First-principles data

Calculations on ZnTeO<sub>3</sub> in P2<sub>1</sub>/c, #14 with HSE06 hybrid DFT yield a computed energy gap of 3.75 eV.
Calculations on In<sub>3</sub>AgY<sub>2</sub> in P3m1, #156 with r2SCAN meta-GGA yield a formation energy of -0.57 eV atom⁻¹.
Calculations on GaOF in Pmmn with r2SCAN+rVV10 yield a number of 2p electrons per fluorine atom in filled states of 5.5 and a normalized first moment of the occupied F 2p projected density of states about the VBM of -3.63 eV.
Calculations on BaPd8P4 in I4/m with r2SCAN meta-GGA yield a C11 of 174 GPa, a C12 of 131 GPa, a C13 of 108 GPa, a C33 of 165 GPa, a C44 of 41.1 GPa and a C66 of 30.7 GPa.
With r2SCAN meta-GGA, we obtain for CoMgGe<sub>2</sub> in Cmcm, #63 an avg. Im ε<sub>inter</sub> for λ from 800 to 2500 nm of 21.
With r2SCAN meta-GGA, we obtain for ZnFe<sub>4</sub>Zr<sub>5</sub> in P4/mmm, #123 a Re(ε) at 633 nm of 2.5 and an imaginary relative permittivity (2nk) at 633 nm of 22.
With r2SCAN meta-GGA, we obtain for Al<sub>2</sub>AgMg<sub>3</sub>Y<sub>3</sub> in P-62m, #189 an average Bader volume of Y of 18.8 Å³, an average Bader volume of Mg of 8.9 Å³, an average Bader volume of Ag of 45.2 Å³ and an average Bader volume of Al of 41.9 Å³.
With r2SCAN meta-GGA, we obtain for NaHgCdF6 in Pc a CBM effective mass of 28.00 mₑ.
With r2SCAN meta-GGA, we obtain for Pb2Y2O7 in Fd-3m an average Bader volume of Pb of 14.1 Å³, an average Bader volume of Y of 12.8 Å³ and an average Bader volume of O of 14.0 Å³.
Calculations on Sc<sub>5</sub>AgS<sub>8</sub> in F-43m, #216 with r2SCAN + SOC yield a spin-orbit splitting energy Δ<sub>0</sub> of the valence band of 0.005 eV, a valence-band spin splitting of 0.00 meV and a conduction-band spin splitting of 0.00 meV.
With r2SCAN meta-GGA, we obtain for LiYbAs in Pnma an average Bader volume of Li of 3.5 Å³, an average Bader volume of Yb of 18.0 Å³ and an average Bader volume of As of 38.0 Å³.
With r2SCAN meta-GGA, we obtain for Al<sub>4</sub>Pd<sub>2</sub>Sc<sub>3</sub> in C2/m, #12 a modulus of rigidity of 59.8 GPa, a modulus of elasticity in tension of 150 GPa, a transverse contraction ratio of 0.26, a density of 4.74 g cm⁻³, a bulk modulus B of 100 GPa and an elastic anisotropy index Aᵁ of 0.40.
Calculations on AlPt<sub>4</sub>Eu<sub>2</sub>Si<sub>3</sub> in P-4m2, #115 with r2SCAN meta-GGA yield a shortest Pt–Si distance of 2.41 Å, a shortest Pt–Al distance of 2.50 Å and a shortest Eu–Pt distance of 3.22 Å.
With r2SCAN meta-GGA, we obtain for InAuMg<sub>3</sub> in Pm-3m, #221 an unscreened Drude plasma frequency ħω_p of 6.29 eV, a lowest plasmon frequency of 11.46 eV, a Q<sub>LSP</sub> (−ε′/ε″) at 633 nm of 1.6, a solar absorptance of an opaque sample of 19 %, a fraction of daylight transmitted by a 10-nm-thick film of 25 % and an avg. Im ε<sub>inter</sub> for λ from 800 to 2500 nm of 65.
With r2SCAN+U, we obtain for VNbCa<sub>2</sub>O<sub>6</sub> in P2<sub>1</sub>/c, #14 a number of 4d electrons per niobium atom in filled states of 2.6, a normalized first moment of the occupied Nb 4d projected density of states about the VBM of -5.47 eV, a number of 3d electrons per vanadium atom in filled states of 3.1, a normalized first moment of the occupied V 3d projected density of states about the VBM of -2.43 eV, a number of 2p electrons per oxygen atom in filled states of 5.1 and a normalized first moment of the occupied O 2p projected density of states about the VBM of -3.98 eV.
With r2SCAN meta-GGA, we obtain for In<sub>7</sub>Mg<sub>5</sub>La in Imm2, #44 a mean atomic volume of 24.4 A^3/atom.
With r2SCAN meta-GGA, we obtain for AlGa<sub>2</sub>Pd<sub>8</sub> in C2/m, #12 a DOS(E<sub>F</sub>) of 0.36 per eV per atom.
With r2SCAN+U+rVV10, we obtain for krautite MnHAsO<sub>4</sub>·H<sub>2</sub>O an effective mass of electrons in the layer plane of 0.46 mₑ, a density-of-states mass of conduction electrons of 0.45 mₑ, a CB effective density of states at room temperature of 7.6e+18 cm^-3, a separation between the lowest conduction band and the next one of the same spin of 0.44 eV, a separation between the spin-up and spin-down conduction band minima of 0.00 eV and a hole effective mass of 2.9 mₑ.
Calculations on IrRh<sub>2</sub>Co in I4/mmm, #139 with r2SCAN meta-GGA yield a Re(ε) at 633 nm of -28 and an imaginary relative permittivity (2nk) at 633 nm of 40.
With r2SCAN meta-GGA, we obtain for Au2AgSn in Fm-3m an avg. Bader charge (Au) of -0.47 e, an avg. Bader charge (Ag) of 0.23 e and an avg. Bader charge (Sn) of 0.72 e.
Calculations on Pd<sub>9</sub>CoTi<sub>2</sub> in P4/mmm, #123 with r2SCAN meta-GGA yield a DOS(E<sub>F</sub>) of 0.59 per eV per atom.
Calculations on Y<sub>3</sub>Ca in P4/mmm, #123 with r2SCAN meta-GGA yield a mean atomic volume of 35.5 A^3/atom.
With r2SCAN meta-GGA, we obtain for Sc3Ni2Cu2 in C2/m a C11 of 152 GPa, a C12 of 91.7 GPa, a C13 of 82.1 GPa, a C22 of 121 GPa, a C23 of 96.3 GPa and a C33 of 122 GPa.
With r2SCAN+rVV10 shifted to the HSE06 gap, we obtain for AlSeBr7 in Pc a long-wavelength limit of the optical refractive index n<sub>∞</sub> of 2.10, an optical dielectric constant of 4.43, a refractive index at 589 nm of 2.27, a long-wavelength birefringence of 0.108, an optical birefringence at 589 nm of 0.134 and a ν<sub>d</sub> of 7.5.